Simulation summary

At the r2SCAN-D4//ωB97X-D3(BJ) level, the gas-phase dissociation AlH(NMe3) → AlH + NMe3 (remark: not checked against measurements) shows a ΔE_diss(0 K) of 0.79 eV.

At the CCSD(T)//ωB97X-D3(BJ) level, NbOF → NbO + F (gas phase) (remark: not checked against measurements; some of this molecule's thresholds have a large triples correction) shows a ΔE_diss(0 K) of 5.77 eV.

At the B2GP-PLYP-D3(BJ)//ωB97X-D3(BJ) level, GaCl₂(OCH₂CF₃) → GaCl(OCH₂CF₃) + Cl (gas phase) (remark: not checked against measurements) shows a ΔE_diss(0 K) of 4.19 eV.

At the ωB97M-V//ωB97X-D3(BJ) level, RuF₂Cl → RuF₂ + Cl (gas phase) (remark: not checked against measurements) shows a ΔE_diss(0 K) of 2.43 eV.

According to B2GP-PLYP-D3(BJ)//ωB97X-D3(BJ), the gas-phase dissociation AsH2(OMe) → AsH(OMe) + H (remark: not checked against measurements) has a ΔE_diss(0 K) of 2.88 eV.

At the CCSD(T)//ωB97X-D3(BJ) level, the gas-phase dissociation AlMe(O2CH) → AlMe + O2CH (remark: not checked against measurements) shows a ΔE_diss(0 K) of 4.29 eV.

According to B2GP-PLYP-D3(BJ)//ωB97X-D3(BJ), TaO₂Cl → TaO₂ + Cl (gas phase) (remark: not checked against measurements) has a ΔE_diss(0 K) of 4.56 eV.

At the CCSD(T)//ωB97X-D3(BJ) level, TaOBr → TaBr + O (gas phase) (remark: not checked against measurements; a ground state's spin is unsure) shows a ΔE_diss(0 K) of 7.94 eV.

According to ωB97M-V//ωB97X-D3(BJ), the unimolecular gas-phase decomposition of BCl₂(O₂CH) to BCl₂ + O₂CH (remark: not checked against measurements) has a ΔE_diss(0 K) of 5.71 eV.

At the ωB97M-V//ωB97X-D3(BJ) level, the gas-phase dissociation TiCl4(OMe2) → TiCl4 + Me2O (remark: not checked against measurements) shows a ΔE_diss(0 K) of 0.41 eV.

According to r2SCAN-D4//ωB97X-D3(BJ), TaO(NH₂) → Ta(NH₂) + O (gas phase) (remark: not checked against measurements) has a ΔE_diss(0 K) of 8.15 eV.

At the PBE0-D3(BJ)//ωB97X-D3(BJ) level, the unimolecular gas-phase decomposition of ZrH₃(SH) to ZrH₃ + SH (remark: not checked against measurements) shows a ΔE_diss(0 K) of 3.99 eV.